DFT results

| formula | space group | method | remark | result | observed |
|---|---|---|---|---|---|
| β-Ga2O3 | C2/m | r²SCAN | - | calculated density 5.93 g/cm³; energy above the convex hull of competing phases -335 meV atom⁻¹; energy of cohesion 4.93 eV/atom | density = 5.88 g/cm³ (beta), cohesive energy = 4.94 eV per atom (heats of formation) |
| monoclinic Bi11AsF36(001) slab | C2 | r²SCAN | perhaps lowered by a distortion | γ_surf 0.39 J/m^2 | - |